First-principles data

[r²SCAN shifted to the HSE06 gap] Rb3Y(BO3)2 (P-3m1): onset of direct absorption at 1 per μm = 5.48 eV, theoretical onset above band gap = 1.12 eV, onset of direct absorption at 10 per μm = 7.08 eV, direct absorption at 589 nm = 0.00 per μm, efficiency of an ideal solar cell 0.5 μm thick by direct absorption = 0.0 %
[r²SCAN shifted to the HSE06 gap] ZnRhF5 (C2/c): onset of direct absorption at 1 per μm = 4.00 eV, theoretical onset above band gap = 0.77 eV, onset of direct absorption at 10 per μm = 4.21 eV, direct absorption at 589 nm = 0.00 per μm, efficiency of an ideal solar cell 0.5 μm thick by direct absorption = 0.3 %